## zinc-blende GaAs in F-43m, Sr on Ga's site, charge -1, Sr relaxed off the site, no free-carrier scattering, 1e20 defects/cm³, 300 K, relaxation-time approximation
PBEsol (partly with r²SCAN force constants) + T-matrix and Boltzmann transport results
remark: the same calculation in r2SCAN missed its lab check on dopants that give free carriers; the defect's scattering is probably a little low; from a small supercell, whose images affect the defect strongly; rough, as an atom is too loosely held to be harmonic
frequency at which the cumulative κL reaches 50% of its total: 2.1 THz
phonon mean free path at 50% cumulative thermal conductivity: 53 nm